Simulation summary

LiAs (lithium arsenide) in P2<sub>1</sub>2<sub>1</sub>2<sub>1</sub> by r2SCAN → calculated energy gap 1.03 eV
BiCdO<sub>3</sub> (bismuth cadmium oxide) in R3, gap: HSE06, wavelength: 589, thickness: 500 by an independent-particle absorption spectrum (r2SCAN, shifted to HSE06's gap) → calculated optical absorption edge minus bandgap 0.33 eV, spread in the absorption edge across light polarizations 0.00 eV, α(589 nm) 62.19 per μm, photovoltaic efficiency limit for an absorber thickness of 500 nm 19.4 %, index of refraction n for 589 nm light 3.26, birefringence value (Δn) at λ = 589 nm 0.455
YZrSb (yttrium zirconium antimonide) in I4/mmm by r2SCAN+rVV10 → mass density 6.65 g/cm^3, decomposition energy (negative if stable) 14 meV/atom, cohesive energy E<sub>c</sub> 5.33 eV per atom, density of states at the Fermi energy 0.93 per eV per atom
ZnAl in P4/nmm by phonons alone in r2SCAN, at 300 K → electronic mean free path ℓ at T = 300 K calculated with r²SCAN 18.9 nm
Zr<sub>2</sub>NbCN<sub>2</sub> in P3m1 by PBEsol → net magnetic moment μ 0.00 μB per atom
Sc<sub>2</sub>(CN<sub>2</sub>)<sub>3</sub> in C2/m by r2SCAN → enthalpy of formation -0.82 eV per atom
LiSrN (lithium strontium nitride) in P6<sub>3</sub>/mmc by r2SCAN+rVV10 → mean atomic volume 14.3 Å3/atom
LiBF<sub>4</sub> in Cmcm by r2SCAN → mass density 2.53 g/cm^3, cohesive energy E<sub>c</sub> 5.05 eV per atom [experimental value: LiBF4 (orthorhombic): density = 1.967 g/cm³]
Y<sub>2</sub>NiSb<sub>2</sub> (yttrium nickel antimonide) in P-4m2 by r2SCAN+rVV10 → calculated energy gap 0.00 eV
K<sub>2</sub>SiF<sub>6</sub> in P-3m1 by r2SCAN → mass density 3.06 g/cm^3, decomposition energy (negative if stable) -77 meV/atom, cohesive energy E<sub>c</sub> 4.71 eV per atom [experimental value: K2SiF6 (hieratite, Fm-3m): density = 2.665 g/cm³ (synthetic)]
RaSiO<sub>3</sub> in Cmc2<sub>1</sub> by r2SCAN → enthalpy of formation -3.17 eV per atom
La(HCO2)3 in R3m by r2SCAN+rVV10 → enthalpy of formation -1.59 eV per atom
Na<sub>6</sub>SrSb<sub>2</sub>S<sub>9</sub> in R-3 by r2SCAN → net magnetic moment μ 0.00 μB per atom
InSn<sub>2</sub>I<sub>5</sub> (indium tin iodide) in I4/mcm by r2SCAN+rVV10 with independent particles and HSE06's gap, at long wavelengths → long-wavelength birefringence in the independent-particle approximation 0.112, zero-frequency IPA refractive index n(0) 2.79
PdZrSe2S2 in R-3m, no spin by r2SCAN+rVV10 → mean atomic volume 22.6 Å3/atom
KSrP in P4/nmm by r2SCAN+rVV10 → net magnetic moment μ 0.00 μB per atom
intermetallic MgPdSn in F-43m, wavelength: 633, thickness: 10 by PBEsol → absolute reflectance anisotropy between polarizations at 633 nm 0 points
Mg<sub>2</sub>NiGeO<sub>5</sub> in Cm by r2SCAN → enthalpy of formation -2.11 eV per atom
orthorhombic perovskite NaMgF<sub>3</sub> by r2SCAN+rVV10 → calculated minimum direct band gap 8.07 eV
Y<sub>2</sub>AsPo<sub>5</sub> in Amm2 by r2SCAN+rVV10 → calculated energy gap 0.00 eV
YAgS<sub>2</sub> (yttrium silver sulfide) in I4<sub>1</sub>md by r2SCAN → clamped-ion dielectric permittivity ε(∞) 6.85, wavenumber of the softest optical phonon 7 cm-1, maximum vibrational wavenumber 344 cm-1
Y2SnSe in R-3m by r2SCAN → spectral width of the hyperbolic region 0.00 eV, CIELAB chroma 3, CIELAB L* 69, a* value 0.00, b* 3, minimum ħω_p over polarizations 2.22 eV
LiScTe<sub>2</sub> (lithium scandium telluride) in P3m1 by r2SCAN, of the electrons alone, at long wavelengths → optical birefringence 0.627, refractive index 2.789
Ni<sub>4</sub>H<sub>3</sub> (nickel hydride) in I-42m by r2SCAN → frequency of the highest optical mode at q = 0 neglecting LO–TO splitting 1543 cm-1, wavenumber of the softest optical phonon 137 cm-1, frequency ω for in-phase motion of hydrogen and its periodic copies 1240 cm-1